## δ-HfN, -1.2% uniaxial strain along [111]
HISS+SOC results
calculated Eg: 0.00 eV
measured: unstrained HfN (Fm-3m): band gap = 0 eV (a metal, no gap)

## Ca2Rh3Cu2B4 [Fmmm, No. 69]
SevenNet-0 (machine-learned potential) results
remark: without LO-TO splitting
ω_max(Γ): 582 cm^-1

## TlVOBr3Cl [P1, No. 1]
r2SCAN results
remark: doubtful
average high-frequency dielectric constant: 7.040
direction-averaged n(0): 2.653

## SnO2 [C2/m]
HSE06 results
calculated minimum direct energy gap: 2.914 eV
measured: SnO2 (rutile, P42/mnm): band gap = 3.5 eV

## HfZr2SiO8 [P-42m, No. 111]
PBEsol results
cell volume per atom: 10.4 Å3/atom

## YNi2P2 [P-3m1], on the lattice of ScNi2P2
HSE06 results
calculated Eg: 0.00 eV

## β-MoGe2 [I4/mmm, No. 139], -3.6% uniaxial strain along [100], other dimensions held
r2SCAN results
average nearest-neighbor distance: 2.656 angstrom
shortest Ge–neighbor distance in the first coordination shell: 2.654 angstrom
distance from Ge to its farthest first-shell neighbor: 2.768 angstrom

## Y3FeSb [Pm-3m, No. 221]
optB88-vdW results
remark: without LO-TO splitting
ω_max(Γ): 174 cm^-1

## Ag3ScIn2Te6 [C2]
r2SCAN results
remark: without LO-TO splitting
ω_max(Γ): 233 cm^-1

## CmNi2 [Fd-3m, No. 227]
optPBE-vdW results
remark: not the ground state
magnetic moment: 2.33 Bohr magnetons per atom

## Si2SO3 [C2, No. 5]
r2SCAN results
max. Γ phonon freq. (computed cell): 1079 cm^-1
ΔE_mix vs. I-42d SiS2 and I-42d SiO2: 60.70 meV per atom

## rock-salt GeC [Fm-3m, No. 225]
PET-MAD-S 1.6 (machine-learned potential) results
ΔE (vs. R3m phase): 917.3 meV per atom

## ZrNbAs [I4/mmm, No. 139], -1.6% biaxial strain in the (001) plane
PBEsol results
cell volume per atom: 17.6 Å3/atom

## coloradoite (HgTe)
r²SCANh results
calculated Eg: 0.20 eV
measured: band gap = 0.0 eV (zincblende, 298 K, zero-gap, direct)

## ScTi3N4 [Cmmm]
r2SCAN results
formation enthalpy: -2.00 eV atom⁻¹

## Pt3Al [Pm-3m], +1.6% biaxial strain in the (110) plane
r²SCAN+SOC results
calculated Eg: 0.00 eV

## TiSiTa2C4 [P2/m, No. 10]
PBEsol results
intrinsic resistivity at 300 K: 19.8 uOhm cm

## NbWSi2C4 [P3m1, No. 156]
SG4 results
formation enthalpy: 0.14 eV atom⁻¹

## TiSi3C4 [P3m1], +1.6% uniaxial strain along [0001]
PBEsol results
lowest Γ-point phonon frequency excluding acoustic modes (imaginary reported as negative): 103.7 cm^-1
average κL at 300 K: 121.5 W/m-K
phonon thermal conductivity perpendicular to the c-axis at 300 K: 160.0 W/m-K
lattice thermal conductivity in the c direction at 300 K: 44.59 W/m-K
average κL at 300 K (isotopically pure): 136.4 W/m-K

## IrGa2 [Immm]
MACE-MPA-0 (machine-learned potential) results
formation enthalpy: -0.33 eV atom⁻¹

## Sc2Pd2Zn [C2/m, No. 12]
HSE06 results
calculated Eg: 0.00 eV

## Mo2Zn2C [P63/mmc, No. 194]
PBEsol results
cell volume per atom: 14.2 Å3/atom

## RbNaZn2P2 [P-3m1]
PBEsol results
mh* (harmonic average over directions): 0.192 m0
VRH shear modulus G: 28.94 GPa
Hill-averaged Young's modulus: 70.59 GPa
C11: 131.1 GPa
C12: 38.28 GPa

## BeHg2Cd2S5 [Imm2, No. 44]
PET-OMAD-S (machine-learned potential) results
formation enthalpy: -0.49 eV atom⁻¹